Pd2Au3CuSn6(110) surface (C2/m, No. 12), film thickness 8.2 Å / HSE / workfunction 4.46 eV
ordered W0.5Mo0.5(111) surface (Fd-3m, No. 227), film thickness 14.5 Å / r²SCAN / workfunction 4.21 eV
Ru4RhAl5 (P4/mmm), (101) surface, 8.7 Å film / r²SCAN / workfunction 3.94 eV
MoRuGe, (11-20) surface slab, ≈8-Å-thick layer with the outermost Ru substituted by W, indices in the ordered crystal's lattice basis / HSE / workfunction 4.71 eV
Bi2Te3, neutral bismuth-site vacancy (VBi) (6-fold site) in a sheet, 30-atom supercell / MS1 (remark: doubtful) / workfunction 4.07 eV
Pb8Te(001) surface (I4/mmm, No. 139), film thickness 7.5 Å / HSE / workfunction 3.81 eV
MgVN2(11-20) surface (R-3m, No. 166), film thickness 8.7 Å / SCAN+rVV10 / workfunction 3.46 eV
Pt(110) surface (I4/mmm, No. 139), film thickness 7.1 Å / DFT-LDA / workfunction 6.06 eV; vs experiment: Pt (Fm-3m): work function = 5.84 eV (single crystal, (110) face, field emission)
YbHg3(0001) surface (P6_3/mmc, No. 194), film thickness 9.9 Å / GGA-PBEsol / workfunction 3.98 eV
UPdIn(10-10) surface (P-62m, No. 189), film thickness 12.4 Å / GGA-PBEsol / workfunction 3.36 eV
Au4Ag3Sn2(110) surface (C2/m, No. 12), film thickness 7.7 Å / MS1 / workfunction 4.53 eV
Ca2LaGa6 (P6/mmm), (10-10) surface, 6.4 Å film / HSE / workfunction 3.98 eV
CaRhNiSi2(100) surface (I-4m2, No. 119), film thickness 7.9 Å / MS-B86bl / workfunction 3.92 eV
TaSnPt2Se8 (Pm, No. 6), 2D sheet, thickness of 2 layers / r²SCAN+D3(BJ) / workfunction 5.07 eV
Au3InSbBi (P21/m), (010) surface, 4.1 Å film / GGA-PBEsol / workfunction 4.35 eV
MgSc3Ir2(110) surface (P4/mmm, No. 123), film thickness 8.8 Å / GGA-PBEsol / workfunction 3.74 eV
ordered Ag3In0.5Al0.5(11-20) surface (R-3, No. 148), film thickness 3.8 Å / SOGGA / workfunction 4.33 eV
Ga4TeSeS2, bromine-on-selenium substitution (BrSe) in a sheet, 1/4 substitution / HSE (remark: doubtful) / workfunction 3.50 eV
Mg3Y4Ru2 (P2/m), (110) surface, 13.6 Å film / HSE / workfunction 3.13 eV
YSc2Ni3 (P4/mmm), (110) surface, 4.5 Å film / optPBE-vdW / workfunction 3.23 eV
Ni2HfGe2(100) surface (I4/mmm, No. 139), film thickness 3.8 Å / r²SCAN / workfunction 4.49 eV
Sc5Sb4S(110) surface (I4/mmm, No. 139), film thickness 5.7 Å / r²SCAN+SOC / workfunction 3.95 eV
VMo3(010) surface (Immm, No. 71), film thickness 10.9 Å / DFT-LDA / workfunction 5.08 eV
Nb4CrSi3 (I4/mcm), (101) surface, 4.4 Å film / HISS / workfunction 4.20 eV
YMn2PN (Cmcm), (100) surface, 5.4 Å film / SOGGA (remark: doubtful: the cells may be in different spin or electronic states, so their differences needn't come from the stated change) / workfunction 3.66 eV
TaW6(001) surface (I4/mmm, No. 139), film thickness 11.1 Å / HSE / workfunction 4.02 eV
LaYGa2(110) surface (P4/mmm, No. 123), film thickness 15.3 Å / HSE / workfunction 3.23 eV
Rb3O4F(100) surface (I4/mmm, No. 139), film thickness 4.0 Å / r²SCAN / workfunction 3.70 eV
B20 NiSi(001) surface (P2_13, No. 198), film thickness 4.5 Å / GGA-PBEsol / workfunction 4.81 eV; vs experiment: NiSi (Pnma): work function = 4.84 eV (approximate value)
Ti3WRu2, (110) surface slab, roughly 9 angstroms thick / HSE (remark: doubtful: this k-mesh is coarse for a metal) / workfunction 4.64 eV
TaSiTe (P4/nmm, No. 129), 2D sheet, thickness of 2 layers / r²SCAN+D3(BJ) / workfunction 4.26 eV
ScBiSb2Se6, neutral Sb vacancy (6-fold site) in a sheet, 20-atom cell / r²SCAN (remark: doubtful) / workfunction 5.99 eV